Calculated properties

binary-encounter-Bethe (BEB) theory on G0W0 levels//ωB97X-D3(BJ) gives gaseous Si(OH)(OtBu) (name: (tert-butoxo)(hydroxo)silicon) (remark: not checked against measurements) a total electron-impact ionization cross section at 10 eV of 0.137 Å², a total electron-impact ionization cross section at 12 eV of 0.650 Å², a total electron-impact ionization cross section at 15 eV of 2.32 Å², a total electron-impact ionization cross section at 20 eV of 6.35 Å², a total electron-impact ionization cross section at 30 eV of 12.3 Å² and a total electron-impact ionization cross section at 50 eV of 17.2 Å².
RPBE//rev-vdW-DF2 predicts that the reaction Rh(EtCp)(cod)* → Rh(cod)* + (EtCp)* on Rh(211) precovered with 7.9 O per nm² (1.78 nm² cell, cod: 1,5-cyclooctadiene) (remark: any barrier to entering the layer is left out) has an energy of the transition state relative to the gas-phase reactant of 1.70 eV.